| Compound | Space group | Case | Functional | Calculated band gap Eg [eV] | lab value |
|---|---|---|---|---|---|
| Rb₂AuBr₃Cl | Amm2, no. 38 | - | N12 | 0.0 | - |
| AgCuIn₂ | I4/mmm, no. 139 | - | HISS | 0.0 | - |
| ordered Ga₀.₇₅Al₀.₂₅As₀.₂₅Sb₀.₇₅ | Cm, no. 8 | on the lattice of Ga3AlPSb3 | HSE | 0.8 | - |
| K₂AcScSe₄ | P2/m, no. 10 | - | GGA-PBEsol | 1.6 | - |
| TlK₂InCl₄ | P2/m, no. 10 | - | r²SCAN | 3.4 | - |
| PtAg | P3̄m1, no. 164 | - | PBEsol+SOC | 0.0 | - |
| Sc2PdCu | P4/mmm | - | HSE | 0.0 | - |
| ordered Cd₀.₇₅Zn₀.₂₅S₀.₅Te₀.₅ | R3m, no. 160 | - | rMS-RPBEl | 0.4 | - |
| Ti₄SiCN₂ | Pmm2, no. 25 | - | HISS | 0.0 | - |
| Pd3Ga2 | I4/mmm | - | SCAN+rVV10 | 0.0 | - |
| Ba₂CrSbO₆ | Fm3̄m, no. 225 | +1.5% biaxial strain in the (111) plane, other dimensions held | PBE0 | 3.4 | - |
| YZnSbS | R3̄m, no. 166 | - | rVV10 | 0.0 | - |
| K₃Tl₂InI₆ | Cm, no. 8 | - | HSE | 3.3 | - |
| NaLaRuH₆ | F4̄3m, no. 216 | +2.25% shear strain between [001] and [110] | EV93 | 2.6 | - |
| MnInSn | Pmmm | - | HSE | 0.0 | - |
| MgZnTe2 | I-42d | - | GGA-PBEsol | 1.8 | - |
| CrCu₃TeSe₃ | R3m, no. 160 | - | HSE | 0.0 | - |
| VO₂ (vanadium dioxide) | Pnnm, no. 58 | on the lattice of MnO2 | r2SCAN+SOC | 0.0 | unstrained VO2 (P21/c): band gap = 0.6 eV |
| Sr2PdSn3 | Cm | - | r²SCAN | 0.0 | - |
| HfFeIrIn | F4̄3m, no. 216 | +2.4% biaxial strain in the (110) plane | AM05 | 0.0 | - |
| ordered In₀.₂Ga₀.₈P | I4̄m2, no. 119 | on the lattice of InGa4As5 | r2SCAN+SOC | 1.0 | - |
| Hg6S5Te | P3m1 | - | HSE | 0.0 | - |
| Sr2AuP | R3m | - | HSE | 0.9 | - |
| Ni₄BP | P4/mmm, no. 123 | - | HSEsol | 0.0 | - |